Compound, Symmetry, Case, Method, Remark, Result
Cs2SI4, I4/mmm, -, DFT-PBEsol, -, bulk modulus 8 GPa
trigonal Zr₃Ru₂NbN₆, P3m1, -, DFT (r2SCAN), -, density of states within about 0.4 eV of the Fermi level 0.233 states/eV per atom
orthorhombic SnSi₂, Imma, -, revTPSS, -, density of states within about 0.2 eV of the Fermi level 0.117 states/eV per atom
cubic TiCuZnAl, F4̄3m, cell parameters taken from TiPdZnAl, DFT (r2SCAN), -, phonon-limited resistivity at 300 K 27.1 μΩ cm
trigonal MgZn₃O₄, P3m1, uniaxial [0001] strain of +1.5%, rigid-ion Morse (force field), -, volume 11.8 Å³ per atom
monoclinic Cs₃Rb₃Au₂Br₄, C2/m, -, MS2, -, hole mass (harmonic mean over directions) 1.802 m_e
SrLaAg2Sb2, P-3m1, -, DFT-PBEsol, without LO-TO splitting, highest zone-center phonon 173 cm⁻¹
tetragonal NaIn₃P₂Te₂, P4̄m2, -, HISS, -, calculated smallest direct gap 1.628 eV